- h-BN (space group P63/mmc), N on B's site next to interstitial H, at the measured lattice, charge -2, spin 1/2, about C1 symmetry, nucleus: B with 3 N at 1.43 to 1.44 Å, 2.39 Å from the atom with the most spin: PBEsol on HSE06 geometries isotropic component of the boron-11 hyperfine interaction 28.7 MHz, ¹¹B anisotropic hyperfine constant b (A∥ = a + 2b) 5.36 MHz, C<sub>Q</sub>(¹¹B) 3.77 MHz, net unpaired spin inside the atomic Voronoi polyhedron 0.025 electrons